Computed values

When OH adsorbed on Rh(111) precovered with 1.9 (EtCp) per nm² (1.57 nm² cell) is calculated with rev-vdW-DF2 (remark: this method missed its lab check on clean surfaces; the clean surface's cell may differ in width), the change in adsorption energy from the clean surface (positive if weaker) is -0.01 eV.
When NO adsorbed on Mo(110) precovered with 2.3 (EtCp) per nm² (1.75 nm² cell) is calculated with r2SCAN+rVV10//rev-vdW-DF2 (remark: the same calculation in rev-vdW-DF2 missed its lab check on clean surfaces; the clean surface's cell may differ in width), the change in adsorption energy from the clean surface (positive if weaker) is 0.06 eV.
When SiH3CH3 adsorbed on Si-terminated C54-TiSi2(111) precovered with 3.9 (Cp) per nm² (1.82 nm² cell) is calculated with rev-vdW-DF2 (remark: this method missed its lab check on clean surfaces; the layer has a lower arrangement that the search missed; the clean surface's cell may differ in width; it binds differently on the clean surface), the change in adsorption energy from the clean surface (positive if weaker) is 0.10 eV.
We ran optB88-vdW//rev-vdW-DF2 on AlH(CH3) adsorbed on a NiAl(110) surface terminated by aluminum and nickel and already carrying 3.7 cyclopentadienyl ligands per square nanometer (A = 1.64 nm²) (remark: the same calculation in rev-vdW-DF2 missed its lab check on clean surfaces; the clean surface's cell may differ in width) and found that its change in adsorption energy from the clean surface (positive if weaker) is 0.45 eV.
When CH3CH2I/Ru(0001) precovered with p-cymene at a density of 0.6 nm⁻² (1.59 nm² cell, cymene: p-cymene) is calculated with r2SCAN+rVV10//rev-vdW-DF2 (remark: the same calculation in rev-vdW-DF2 missed its lab check on clean surfaces; the clean surface's cell may differ in width), the change in adsorption energy from the clean surface (positive if weaker) is 0.12 eV.
We ran RPBE//rev-vdW-DF2 on SiHI2 adsorbed on Si-terminated TaSi2(10-12) precovered with 7.9 CH3 per nm² (1.53 nm² cell) (remark: the same calculation in rev-vdW-DF2 missed its lab check on clean surfaces; the surface itself rearranges; an adsorbed state may be short-lived; the layer has a lower arrangement that the search missed) and found that its change in adsorption energy from the clean surface (positive if weaker) is 1.21 eV.
We ran optB88-vdW//rev-vdW-DF2 on BH3/Ir(111) precovered with hfac at a density of 1.9 nm⁻² (1.61 nm² cell, hfac: hexafluoroacetylacetonate) (remark: the same calculation in rev-vdW-DF2 missed its lab check on clean surfaces; the clean surface's cell may differ in width) and found that its change in adsorption energy from the clean surface (positive if weaker) is 0.06 eV.
We ran RPBE//rev-vdW-DF2 on SiH2CH3 adsorbed on a CoSi(100) surface terminated by cobalt and silicon and already carrying 1.9 cyclopentadienyl ligands per square nanometer (A = 1.56 nm²) (remark: the same calculation in rev-vdW-DF2 missed its lab check on clean surfaces; the clean surface's cell may differ in width) and found that its change in adsorption energy from the clean surface (positive if weaker) is 0.03 eV.